| crystal | symmetry | case | method | remark | result |
|---|---|---|---|---|---|
| Ti2PdS6 | P-1 | sheet, 2 layers | HSE06+D3 | - | IP 6.19 eV |
| BaAgO₂ | P4/mmm, #123 | Ca_{Ba}, dopant: Ca, 25% | WC | - | electronic density of states near the Fermi level (within about 0.4 eV) 0.208 states/eV per atom |
| palladium tetrafluoride | - | slab cut parallel to the (100) plane, around 12 Å in thickness | HISS | - | theoretical Eg (direct) 2.309 eV |
| magnesium metagermanate ilmenite | - | Zr_{Mg}, 1 of 8 replaced | r2SCAN meta-GGA | - | unit cell dimension a 5.019 Å; cell parameter along the c axis 13.80 Å; ⟨dNN⟩ (dopant site, 6-fold coordination) 2.160 Å; atomic volume change ΔΩ/Ω0 3.580 % |
| TaNb4Cu4Si4 | I4/m | neutral Cu vacancy, 26-atom cell, from the pure elements | r2SCAN meta-GGA | - | formation enthalpy 1.32 eV |
| ScTaC₂ | Pmmn, #59 | - | revTPSS | doubtful: it includes the strain energy of another functional's geometry | formation enthalpy -0.82 eV per atom |
| CuNi₃Sn₂Sb | Cm, #8 | (010) face, slab thickness = 9.9 Å | BEEF-vdW | - | theoretical E_gap 0.00 eV |
| Sc4TiAl3 | P4/mmm | Lu substituting for Sc, 1 in 16 | DFT (PBEsol) | - | electronic density of states near the Fermi level (within about 0.4 eV) 0.782 states/eV per atom; spin polarization P close to the Fermi level 8.40 %; net spin magnetic moment per cell 11.64 Bohr magnetons; maximum spin magnetic moment on a single atom 1.650 Bohr magnetons |